First-principles data

- InGaAl2O6 (Cm), -1.5% biaxial strain in the (010) plane: DFT-PBEsol distance from aluminum to the furthest atom in its first coordination sphere 2.036 angstrom, strain perpendicular to the (010) plane 0.971 %